Simulation summary

At the DFT-r2SCAN level, GdHS [P-6m2] shows a highest magnetic moment on any atom of 6.84 μB, a μ_0M_s of 0.00 T and a min(E_non-FM) − EFM of -4 meV per magnetic atom.
At the DFT-r2SCAN level, U2Pt2In [No. 127] shows a highest magnetic moment on any atom of 2.17 μB, a μ_0M_s of 0.00 T, a magnitude of the spin polarisation P at the Fermi energy of 0.0 % and a min(E_non-FM) − EFM of -20 meV per magnetic atom.
At the DFT-r2SCAN level, Ta3Co8Be3 [No. 225] (remark: the magnetic order is undecided) shows a highest magnetic moment on any atom of 1.22 μB, a μ_0M_s of 0.00 T, a magnitude of the spin polarisation P at the Fermi energy of 0.0 % and a min(E_non-FM) − EFM of -4 meV per magnetic atom.
In experiments on CrCl2 (distorted rutile, Pnnm), the ordered moment is 3.86 μB (for Cr). According to r²SCAN+U, CrCl2 (chromium(II) chloride) [No. 148] has a highest magnetic moment on any atom of 3.37 μB, a μ_0M_s of 0.00 T and a min(E_non-FM) − EFM of -53 meV per magnetic atom.
According to DFT-r2SCAN, V6NiSb [No. 200] has a highest magnetic moment on any atom of 0.54 μB, a μ_0M_s of 0.41 T, a magnitude of the spin polarisation P at the Fermi energy of 4 % and a min(E_non-FM) − EFM of 15 meV per magnetic atom.
According to DFT-r2SCAN, UCo4B [P6/mmm] has a highest magnetic moment on any atom of 2.23 μB, a μ_0M_s of 0.22 T and a magnitude of the spin polarisation P at the Fermi energy of 61 %.
According to DFT-r2SCAN, CoTe (cobalt(II) telluride) [No. 194] has a highest magnetic moment on any atom of 1.53 μB, a μ_0M_s of 0.00 T, a magnitude of the spin polarisation P at the Fermi energy of 0.0 % and a min(E_non-FM) − EFM of -10 meV per magnetic atom.
At the DFT-r2SCAN level, EuSi(PO4)2 [No. 12] (remark: the magnetic order is undecided) shows a highest magnetic moment on any atom of 6.83 μB, a μ_0M_s of 0.58 T and a min(E_non-FM) − EFM of 0.0 meV per magnetic atom.